crystal & case & theory & net Bader charge of the reacting Ti atom at the TS [e] & net Bader charge of the reacting N atom at the TS [e] & net Bader charge of the reacting C atom at the TS [e] & net Bader charge of the reacting H atom at the TS [e] \\
\hline
clean TiN(100) & reaction Hf(OtBu)4 → C16H35HfO4* + H* (by C-H scission, with the H going to the surface's N; Hf(OtBu)4 = tetrakis(tert-butoxo)hafnium), slab cell with a surface area of 1.78 nm² & r2SCAN+rVV10 & 1.88 & -1.72 & -0.37 & 0.37 \\